Calculated properties

Within RPBE-D3//r²SCAN+rVV10, Ta(NtBu)(NEt2)3 adsorbed on bare GaN(10-10) (adsorbed without dissociation, 0.55/nm²) (remark: not checked against measurements; partly dissociated, with a bond stretched by over 18%) is found to have an adsorption energy, negative when adsorption is favourable of -3.15 eV.
A Pt atom (in C9H15Pt; bonded to 8 C) of the adsorbed product of the step Pt(MeCp)Me3 → C9H15Pt* + H* (Pt(MeCp)Me3 dissociates at a C-H bond of the ring's methyl) on bare (111)-oriented platinum surface (θ = 0.94 nm⁻²) was studied in r²SCAN ΔSCF on r²SCAN+rVV10 geometries (remark: not checked against measurements; the program warned about the relaxation's electronic state; the product may have lower forms; a charge-transfer final state, so the main line may lie higher; less sure for a transition metal in a compound), where its core-level Pt 4f7/2 binding-energy shift (relative to Pt bonded to 8 C in gaseous Pt(MeCp)Me3, after adding the adsorbate-free surface's work function) equals -0.13 eV and its final-state (screening) part of the Pt 4f7/2 shift (relative to Pt bonded to 8 C in gaseous Pt(MeCp)Me3, after adding the adsorbate-free surface's work function) equals -2.47 eV.
the gas-phase protolysis Ti(N(CH3)2)2Cl2 + HCOOH → Ti(N(CH3)2)2(HCOO)Cl + HCl was studied in PW6B95-D3(BJ)//ωB97X-D3(BJ) (remark: the same calculation in ωB97M-V missed its lab check on activation energies; the saddle lies below the separated products; a lower saddle may exist), where its activation enthalpy ΔH‡ at 298 K for the singlet pathway from isolated reactants equals 2.9 kJ mol⁻¹.
The etch step (*NH)(*O)SiF2 + HF(g) + NH3(g) → (*NH)SiF3 + *OH + NH3(g) (HF breaking the Si-O back bond, with NH3 as the proton's relay; once the site has reacted with 1 HF) on a-Si$_{2}$N$_{2}$O slab carrying 1.7 NH$_{2}$, 3.4 OH and 3.4 NH per nm² of surface (at the Si initially bonded to F at 1.58 and 1.60 Å, O at 1.62 Å and N at 1.68 Å, breaking its 1.62 Å bond, 1.18 nm² cell) was studied in r²SCAN+rVV10 (remark: not checked against measurements; a proton is already shared or passed in the adsorbed state; one patch of a glass that a learned potential made; one site of one small amorphous model; the surface is metastable, as it has a lower form), where its ΔE$_{ads}$ of the co-adsorbed reactant pair (negative if favorable) equals -1.59 eV.
Within r²SCAN+rVV10, SiMe3(NMe2) adsorbed on α-cristobalite SiO2(101) with 4.9 NH2 per nm² (coverage 0.61 per nm², intact) (remark: the surface is metastable, as it has a lower form) is found to have a deformation energy of the surface of 0.02 eV, an energy cost of distorting the adsorbate from its free geometry to its adsorbed geometry of 0.01 eV, an interaction energy of the deformed adsorbate and surface of -0.69 eV and a nonlocal dispersion contribution to the adsorption energy of -0.35 eV.
Within LAK on r²SCAN geometries, an O atom (bonded to 1 In and 3 Zn; 3.45 Å from the defect) at an O vacancy (charge 0; the missing O was bonded to 1 In and 3 Zn; nearest metals Zn at 1.6 Å, Zn at 2.1 Å, Zn at 2.3 Å, In at 2.6 Å and Zn at 3.3 Å) in amorphous In-Zn mixed oxide with a molar In-to-Zn ratio of 1:5 (remark: such values missed their lab check; a learned potential made the glass; the sign means little, as η is near 1) is found to have a ¹⁷O QCC (C_Q) of 2.07 MHz.
Within LAK on r²SCAN geometries, an In atom (bonded to 5 O; to 6 O without the defect; 2.61 Å from the defect) at an O vacancy (charge +2; the missing O was bonded to 3 In and 1 Zn; nearest metals In at 2.3 Å, In at 2.5 Å, In at 2.6 Å, In at 2.8 Å and Zn at 2.9 Å) in amorphous In-Zn mixed oxide with a molar In-to-Zn ratio of 2:1 (remark: such values missed their lab check, which had only other elements; a learned potential made the glass; includes a lasting rearrangement of the glass) is found to have a ¹¹⁵In nuclear quadrupole coupling constant (C_Q) of 192 MHz.
Within HSE, the Y$_{Zr}$-N$_{O}$ associate in HfZrO$_{4}$ (space group Pc) (polar orthorhombic phase, Hf and Zr in alternate (001) planes, charge +3, spin 1/2, on the O site with 1 Hf and 2 Zr at a mean 2.11 Å, about C1 symmetry, nucleus: O with 1 N at 1.35 Å, 1 Zr at 2.24 Å, 1 Hf at 2.30 Å and 1 Y at 2.45 Å, 1.35 Å from the atom with the most spin) is found to have a l = 1 component of the spin population in the atom's PAW sphere of 0.097 electrons.
La on Hf's site next to interstitial Cu in monoclinic HfO2 (space group P21/c) (charge +1, spin 1/2, about C1 symmetry, nucleus: Cu with 4 O at 1.91 to 1.92 Å and 2 Hf at 2.56 Å, part of the defect and with the most spin) was studied in PBEsol on HSE06 geometries (remark: transition-metal guests' couplings missed their lab check; much of the isotropic part may be the PAW potential's error; the orbital term is left out, and may be large), where its isotropic ⁶³Cu HFCC equals -239 MHz.
a 6-atom niobium nucleus on the surface of monolayer MoSe$_{2}$ (lowest-lying isomer found, unreacted with the support) was studied in rev-vdW-DF2 (remark: the same calculation in r2SCAN+rVV10 missed its lab check; the program warned about an electronic state), where its energy released per atom on forming the adsorbed cluster from free gas-phase atoms (positive if exothermic) equals 5.08 eV.
Within HSE06-D3(BJ)//r²SCAN+rVV10, the reaction OH* + N2H4 → NHNH2* + H2O (surface group's replacement) on hydroxylated ZnO (wurtzite) (0001), 5.6 bridging OH/nm^2 (slab model with a 1.08 nm² lateral cell) (remark: not checked against measurements; the polar slab has an unscreened field; the product isn't quite the equation's) is found to have a ΔE$_{TS}$ with reactants at infinite separation as reference of -1.33 eV and an E$_{a}$,rev (from adsorbed products) of 0.10 eV.
Within r²SCAN with a full core hole, an O atom (neighbours Ga at 1.82 Å (which has 3 O), Ga at 1.84 Å (4 O); 2.78 Å from the defect) at an O vacancy (charge 0; the missing O was bonded to 1 In and 2 Ga; nearest metals Ga at 1.6 Å, Ga at 1.7 Å, In at 2.0 Å, Ga at 3.0 Å and Ga at 3.3 Å) in amorphous oxide with a metal composition of In:Ga:Zn = 1:4:1 (remark: such values missed their lab check; a learned potential made the glass) is found to have an O K-edge XANES onset shift (same atom, with defect minus without) of -0.77 eV and an O K-edge XAS centroid shift vs. the same atom in the defect-free structure of 0.14 eV.
Within ωB97M-V/SMD//B3LYP-D4, the aqueous cleavage of the Si-Si bond of Si(OH)3-Si(OH)3 (a cluster model of silicon) by HF2⁻ (3 further explicit waters, etchant at 1 mol/L, associative path) (remark: this method missed its lab check) is found to have an effective activation Gibbs energy at 25 °C (maximum rise above the lowest preceding minimum, reactants included) of 65.9 kJ mol⁻¹, a log₁₀(k$_{TST}$/s⁻¹) per bond (25 °C, [etchant] = 1 M) of 1.3 and a base-10 logarithm of the second-order rate constant per bond in L/(mol·s) from the Eyring equation at 25 °C and infinite dilution of 1.3.
O vacancy with 2 added F atoms near the amorphous La$_{2}$O$_{3}$/amorphous HfO$_{2}$ interface (in the amorphous HfO$_{2}$, 0.5 Å away from interface 1) was studied in HISS (remark: one site in one model; a lower structure may be missing; includes a wider rearrangement of the stack; not checked against measurements), where its passivation energy gain relative to 2 free F atoms (positive = bound), for a midgap Fermi level in a-La$_{2}$O$_{3}$ equals 10.58 eV.
Within HSE, F on O's site in amorphous In-Ga-Zn oxide (In:Ga:Zn = 1:3:6) (at an O site originally bonded to Ga at 1.93 Å, Zn at 1.96 Å, Zn at 1.99 Å, Zn at 2.05 Å) (remark: a learned potential made the glass; not checked against measurements; one site in one model; includes a lasting rearrangement of the glass) is found to have an incorporation energy of ½F$_{2}$ into the O vacancy (initial charge 0, final charge +1, Fermi energy at the CBM, negative if exothermic) of -4.85 eV and an incorporation energy of ½F$_{2}$ into the O vacancy (initial charge +2, final charge +1, Fermi energy at the CBM, negative if exothermic) of -4.64 eV.
An O atom (bonded to 1 In and 2 Ga; 3.79 Å from the defect) at an O vacancy (charge 0; the missing O was bonded to 1 In and 2 Ga; nearest metals In at 1.4 Å, Ga at 1.5 Å, Ga at 2.5 Å, In at 3.4 Å and Ga at 3.6 Å) in amorphous In-Ga mixed oxide with a molar In-to-Ga ratio of 1:5 was studied in r²SCAN (remark: not checked against measurements; a learned potential made the glass; with the core hole its sign may differ), where its O 1s BE shift (initial state only) vs. mean O BE of the defect-free film equals -0.43 eV and its change in the atom's initial-state O 1s binding energy on introducing the defect equals -0.09 eV.
Within HSE06 on r²SCAN geometries, an O atom (bonded to 2 In, 1 Ga and 1 Zn; to 1 In, 1 Ga and 1 Zn without the defect; 3.53 Å from the defect) at interstitial H (charge -1; as a hydroxyl; nearest metals Zn at 2.4 Å, Ga at 2.6 Å, In at 2.7 Å, In at 2.8 Å and Ga at 3.0 Å) in amorphous oxide with a metal composition of In:Ga:Zn = 2:3:1 (remark: such values missed their lab check; a learned potential made the glass; it may ionize in a larger cell; metals trap two of the electrons, and in HSE06 such forms are almost never as stable as charge +1; the sign means little, as η is near 1) is found to have a ¹⁷O QCC (C_Q) of 2.07 MHz.
A Zn atom (bonded to 4 O; 3.40 Å from the defect) at interstitial H (charge -1; as H on metal; nearest metals Ga at 1.6 Å, Zn at 1.8 Å, Ga at 3.0 Å, Ga at 3.1 Å and Ga at 3.2 Å) in amorphous Ga-Zn mixed oxide with a molar Ga-to-Zn ratio of 2:1 was studied in r²SCAN (remark: such values missed their lab check; a learned potential made the glass; usually not the lowest form at this charge; includes a lasting rearrangement of the glass), where its C_Q(⁶⁷Zn) equals -34.9 MHz and its electric field gradient asymmetry parameter equals 0.41.
Cl on Se's site next to O on Se's site in 2H-WSe2 (space group P63/mmc) (2H polytype, at the measured lattice, charge 0, Cs symmetry, local vibrational mode: the 3rd highest of 4) was studied in r²SCAN, where its change in harmonic vibrational frequency upon ¹⁸O labeling of the ¹⁶O atom of the defect equals -26.0 cm-1 and its harmonic ν̃(³⁷Cl) − ν̃(³⁵Cl) with the defect's Cl substituted equals -0.4 cm-1.
the reaction Co(EtCp)2* → Co(cyclo[C(CHCH3)CHCHCHCH])(EtCp)* + H* on Si-terminated CoSi2(111) precovered with 6.1 Co per nm² (slab area 1.49 × 10⁻¹⁴ cm² per cell) was studied in rev-vdW-DF2, where its d$_{TS}$(C-H), breaking bond equals 1.57 angstrom, its ν$_{imag}$ of the transition state (magnitude, slab frozen) equals 641 cm-1, its Bader charge on the adsorbate in the transition state (net) equals -0.13 e and its ZPE correction to the forward barrier equals -0.12 eV.
Ca$_{5}$Hf$_{4}$O$_{13}$ (space group Cmc2$_{1}$) was studied in DD-PBE0 on r²SCAN+rVV10 geometries, where its calculated band gap equals 6.8 eV.
A C atom (bonded to H and 2 C; one of 3 alike) of intact adsorbed pyridine on bare Ge(100), with buckled dimers (p(2×2)) (coverage 0.78 per nm²) was studied in r²SCAN ΔSCF on r²SCAN+rVV10 geometries (remark: not checked against measurements), where its initial-state part of the C 1s shift (relative to C bonded to H and 2 C in gaseous pyridine, a mean over 3 such atoms) equals 1.60 eV.
Within LAK ΔSCF on r²SCAN geometries, an O atom (neighbours Zn at 1.89 Å (which has 4 O), In at 2.07 Å (5 O), In at 2.14 Å (5 O), In at 2.34 Å (4 O); 2.79 Å from the defect) at an O vacancy (charge 0; the missing O was bonded to 3 In; nearest metals In at 1.5 Å, In at 1.9 Å, In at 2.7 Å, In at 2.8 Å and Zn at 2.9 Å) in amorphous In-Zn mixed oxide with a molar In-to-Zn ratio of 5:1 (remark: not checked against measurements; a learned potential made the glass) is found to have a XPS chemical shift ΔE$_{b}$ of the O 1s level relative to its mean in the defect-free film of 0.31 eV.
The N$_{O}$-F$_{O}$ associate in HfSiO$_{4}$ (space group I4$_{1}$/amd) (charge +1, spin 1/2, about Cs symmetry, nucleus: Hf with 6 O at 2.03 to 2.23 Å, 1 N at 2.28 Å and 1 F at 2.31 Å, 2.28 Å from the atom with the most spin) was studied in r²SCAN on HSE06 geometries, where its local spin population from Voronoi analysis equals -0.012 electrons.
An In atom (neighbours O at 2.08, 2.12, 2.13 and 2.25 Å; H at 1.76 Å; nearest metal In at 3.14 Å; 1.76 Å from the defect) at an O vacancy holding one H (charge +1; as H on metal; the missing O was bonded to 2 In and 1 Ga; nearest metals In at 1.8 Å, In at 2.2 Å, Ga at 2.8 Å, In at 3.2 Å and In at 3.6 Å) in amorphous oxide with a metal composition of In:Ga:Zn = 10:1:1 was studied in r²SCAN (remark: not checked against measurements; a learned potential made the glass; without the cell's charged background, about 0.2 eV higher per unit of positive charge; with the core hole its sign may differ), where its In 1s BE shift (initial state only) vs. mean In BE of the defect-free film equals 0.53 eV and its change in the atom's initial-state In 1s binding energy on introducing the defect equals 0.65 eV.
Within BEEF-vdW on rev-vdW-DF2 geometries, an ordered monolayer of the phosphonic acid C6H7O3P (R-PO(OH)2 → RPO3H* + H*, R = phenyl, H* on a surface anion) on bare AlN(10-10) (4.32 molecules per nm², 2 per cell) (remark: not checked against measurements; protons moved, so the layer isn't quite the equation's product; the molecules pull a cation off the surface, and may etch it) is found to have an energy of reaction per attached molecule starting from the unfunctionalised substrate and the gas (negative if downhill) of -5.53 eV.
the reaction SiH3CH3* → SiH2CH3* + H* on Co/Si-terminated CoSi(100) precovered with 2.6 acac per nm² (1.56 nm² cell, acac: acetylacetonate) was studied in rev-vdW-DF2 (remark: not checked against measurements), where its energy of reaction with all species adsorbed separately equals 0.15 eV.
Cr$_{Si}$ in 3C-SiC (3C polytype, charge 0, spin 1, about Td symmetry, nucleus: Si with 4 C at 1.89 Å, 4.36 Å from the atom with the most spin, mean of 6 alike) was studied in HSE, where its local spin population from Voronoi analysis equals 0.000 electrons.
Within rev-vdW-DF2, the Nb_5 cluster on a 1T-HfS$_{2}$ monolayer (lowest-lying isomer found, unreacted with the support) (remark: the same calculation in r2SCAN+rVV10 missed its lab check; the program warned about an electronic state) is found to have an energy released per atom on forming the adsorbed cluster from free gas-phase atoms (positive if exothermic) of 5.56 eV.
Within harmonic transition-state theory on rev-vdW-DF2, the reaction TiBr4* + H* → TiBr3* + HBr* on Al-terminated γ-TiAl(110) precovered with 8.8 H per nm² (slab area 1.37 × 10⁻¹⁴ cm² per cell) (remark: this method missed its lab check on clean surfaces' barriers; the layer rearranges into a higher form than its reference, and a lower one may exist; the path's real top is probably higher; only an estimate, as no saddle converged; may be too fast, as any rise to the separated fragments isn't counted) is found to have a log10 of the forward rate constant in s⁻¹ at 200 °C, per site at unit coverages of -13.1, a log10 of the forward rate constant in s⁻¹ at 300 °C, per site at unit coverages of -8.4 and a log10 of the forward rate constant in s⁻¹ at 400 °C, per site at unit coverages of -5.0.
Within binary-encounter-Bethe (BEB) theory on G0W0 levels//ωB97X-D3(BJ), gaseous Pt(OAc) (name: (acetato)platinum) (remark: not checked against measurements) is found to have a ⟨σ$_{ion}$ v⟩ for Maxwellian electrons at kT_e = 2 eV of 6.9e-16 m³/s, a ⟨σ$_{ion}$ v⟩ for Maxwellian electrons at kT_e = 3 eV of 4.7e-15 m³/s, a ⟨σ$_{ion}$ v⟩ for Maxwellian electrons at kT_e = 5 eV of 2.6e-14 m³/s and a ⟨σ$_{ion}$ v⟩ for Maxwellian electrons at kT_e = 10 eV of 1.2e-13 m³/s.
Within r²SCAN ΔSCF on r²SCAN+rVV10 geometries, a C atom (bonded to H and 2 C, and to 3 Mo of the surface; one of 2 alike) of intact adsorbed NiCp2 on bare (110)-oriented molybdenum surface (θ = 0.89 nm⁻²) (remark: its lab check passed, but had no case like this; partly dissociated, with a bond stretched by over 18%; at best metastable, as a reacted form is lower) is found to have an E$_{B}$(C 1s) (E$_{F}$ = 0, calibrated to one experimental line) of 284.44 eV.